Calculations on the gas-phase electron-impact reaction e + Cu(OAc) → Cu + OAc⁺ + 2e with rearrangement of the cation with ωB97M-V//ωB97X-D3(BJ) (remark: not checked against measurements) yield a thermodynamic threshold (T = 0 K) of 11.18 eV. With ωB97M-V//ωB97X-D3(BJ), we obtain for the gas-phase dissociative ionization e⁻ + Mg(OEt)2 → Mg(OEt)⁺ + OEt + 2 e⁻ (remark: not checked against measurements; a structure keeps a stray imaginary mode) a thermodynamic threshold (T = 0 K) of 11.21 eV. Calculations on the gas-phase ion-pair formation e⁻ + SiCl3(dmae) → SiCl3⁻ + dmae⁺ (rearranged) + e⁻ (dmae: 2-dimethylaminoethoxo) with PBE0-D3(BJ)//ωB97X-D3(BJ) (remark: not checked against measurements) yield a thermodynamic threshold (T = 0 K) of 6.96 eV. With PBE0-D3(BJ)//ωB97X-D3(BJ), we obtain for the gas-phase dissociative electron attachment e⁻ + n-C3F7OCF=CF2 → CF3CF2CFOCFCF2 + F⁻ (parent molecule: perfluoro(propyl vinyl ether)) (remark: not checked against measurements) a thermodynamic threshold (T = 0 K) of 1.75 eV. With CCSD(T)//ωB97X-D3(BJ), we obtain for e + GaH3(OH2) → H + GaH2(OH2)+ + 2e (dissociative ionization, gas phase) (remark: not checked against measurements) a thermodynamic threshold (T = 0 K) of 9.30 eV. With r2SCAN-D4//ωB97X-D3(BJ), we obtain for the gas-phase dissociative ionization e⁻ + SiMe2I → SiMe2 + I⁺ + 2 e⁻ (remark: not checked against measurements) a thermodynamic threshold (T = 0 K) of 13.06 eV. With CCSD(T)//ωB97X-D3(BJ), we obtain for the gas-phase dissociative electron attachment e⁻ + acac → CH3CCHC(O)CH3⁻ + O (parent molecule: the neutral radical of the acetylacetonato ligand) (remark: not checked against measurements) a thermodynamic threshold (T = 0 K) of 3.91 eV. With B2GP-PLYP-D3(BJ)//ωB97X-D3(BJ), we obtain for the gas-phase ion-pair formation e⁻ + 1-C4F8 → CF2CFCF2CF2⁺ + F⁻ + e⁻ (parent molecule: octafluoro-1-butene) (remark: not checked against measurements) a thermodynamic threshold (T = 0 K) of 10.58 eV. With PBE0-D3(BJ)//ωB97X-D3(BJ), we obtain for the gas-phase dissociative electron attachment e⁻ + SnMeCl3 → SnMeCl2⁻ + Cl (remark: not checked against measurements) a thermodynamic threshold (T = 0 K) of 0.71 eV. With PBE0-D3(BJ)//ωB97X-D3(BJ), we obtain for the gas-phase dissociative electron attachment e⁻ + Si(CH2tBu)(OMe)3 → Si(CH2tBu)(OMe)2⁻ + OCH3 (remark: not checked against measurements) a thermodynamic threshold (T = 0 K) of 3.81 eV. Calculations on the gas-phase dissociative ionization e⁻ + EtC≡CEt → CH3CH2CCCH2 + CH3⁺ + 2 e⁻ (parent molecule: 3-hexyne) with PBE0-D3(BJ)//ωB97X-D3(BJ) yield a thermodynamic threshold (T = 0 K) of 13.11 eV. Calculations on the gas-phase dissociative ionization e⁻ + GeCl(OEt) → Ge(OEt)⁺ + Cl + 2 e⁻ with ωB97M-V//ωB97X-D3(BJ) (remark: not checked against measurements) yield a thermodynamic threshold (T = 0 K) of 10.64 eV. With r2SCAN-D4//ωB97X-D3(BJ), we obtain for the BCl⁻ + OH channel of dissociative attachment to BCl(OH) in the gas phase (remark: not checked against measurements) a thermodynamic threshold (T = 0 K) of 4.72 eV. Calculations on e + LuF3 → F + LuF2+ + 2e (dissociative ionization, gas phase) with CCSD(T)//ωB97X-D3(BJ) (remark: not checked against measurements) yield a thermodynamic threshold (T = 0 K) of 13.41 eV. With PBE0-D3(BJ)//ωB97X-D3(BJ), we obtain for the gas-phase dissociative ionization e⁻ + MoCpH(CO)2 → MoH(CO)2⁺ + Cp + 2 e⁻ (remark: not checked against measurements; a ground state's spin is unsure) a thermodynamic threshold (T = 0 K) of 11.75 eV. With r2SCAN-D4//ωB97X-D3(BJ), we obtain for the gas-phase dissociative ionization e⁻ + BF3(py) → BF2(py) + F⁺ + 2 e⁻ (py: pyridine) (remark: not checked against measurements) a thermodynamic threshold (T = 0 K) of 23.16 eV.